DFT results

[HSE] KAcPo2 [I41/amd]: computed smallest valence-to-conduction band separation at the same k-point = 2.05 eV
[r²SCAN+rVV10] NaSn2SbS4 [Cm]: enthalpy of formation = -0.6 eV atom⁻¹
[DD-r²SCANH with spin-orbit coupling] potassium iodate [I4̄2m, no. 121]: DD-r2SCANH minimum direct gap minus fundamental gap = 0.00 eV
[HSE06+D3] cadmium indium selenide [R3̄m, no. 166]: computed smallest valence-to-conduction band separation at the same k-point = 0.83 eV, density = 5.82 g cm⁻³, E_hull (compound itself excluded from the hull) = 42 meV/atom [expt.: CdIn2Se4 (pseudocubic, P-42m): smallest direct gap 1.72 eV (300 K, optical); CdIn2Se4 (tetragonal pseudocubic, P-42m): density 5.54 g/cm³]
[r²SCAN] Pb₂Pt [I4/mcm, no. 140]: magnetization M = 0.0 Bohr magnetons per atom
[PBEsol, quasi-harmonic to first order] AgAsYb [P6̄2m, no. 189]: PBEsol coefficient of linear thermal expansion (CLTE) at 300 K, averaged over the three axes = 17.3 ×10⁻⁶ K⁻¹, average linear thermal expansion coefficient from 300 to 1000 K calculated with PBEsol = 17.8 ×10⁻⁶ K⁻¹, average Grüneisen parameter at 300 K (PBEsol) = 1.95
[PET-MAD, harmonic, on a structure that the potential relaxed and DFT didn't] N₃RuTh₂ [Immm, no. 71], element: N: MLIP-predicted lowest ω_opt(Γ) (< 0 if imaginary) = 93 cm⁻¹, ML-potential frequency of the top Gamma-point phonon excluding the LO shift = 761 cm⁻¹, MLIP-predicted frequency of the softest cell-doubling mode (negative for an unstable mode) = 58 cm⁻¹, frequency of the most unstable phonon mode with a machine-learned interatomic potential (negative, or 0 if all modes are stable) = 0 cm⁻¹, highest phonon wavenumber calculated with a machine-learning force field = 881 cm⁻¹, ⟨ω_ph⟩ (ML potential) = 275 cm⁻¹
[LDA] IrSiV [Pnma, no. 62]: R(58.4 nm) from TDDFT = 23.4 %, R(30.4 nm) from TDDFT = 0.77 %, TD-DFT optical penetration depth δ_p at λ = 58.4 nm = 8.3 nm, TD-DFT optical penetration depth δ_p at λ = 30.4 nm = 15.2 nm
[a learned potential, harmonic, on a structure that the potential relaxed and DFT didn't] Ba₂O₆TiZr [Fm3̄m, no. 225]: MLIP-predicted lowest ω_opt(Γ) (< 0 if imaginary) = 125 cm⁻¹, ML-potential frequency of the top Gamma-point phonon excluding the LO shift = 803 cm⁻¹, MLIP-predicted frequency of the softest cell-doubling mode (negative for an unstable mode) = 97 cm⁻¹, frequency of the most unstable phonon mode with a machine-learned interatomic potential (negative, or 0 if all modes are stable) = 0 cm⁻¹, highest phonon wavenumber calculated with a machine-learning force field = 803 cm⁻¹, ⟨ω_ph⟩ (ML potential) = 304 cm⁻¹
[r²SCAN] ZnTeO3 [P63]: density = 5.42 g cm⁻³, E_hull (compound itself excluded from the hull) = 57 meV/atom, E_coh = 3.72 eV atom⁻¹ [expt.: ZnTeO3 (Pbca): density 5.31 g/cm³ (experimental, not X-ray density)]
[r²SCAN+rVV10] BaFGe₂ [P4/nmm, no. 129]: computed energy gap = 0.0 eV
[optB86b-vdW] InCl3 [C2/m], window: 120 400: frequency of the most intense Raman mode in the 120–400 cm⁻¹ range = 259 cm⁻¹, ω_max(Γ) without LO-TO splitting = 276 cm⁻¹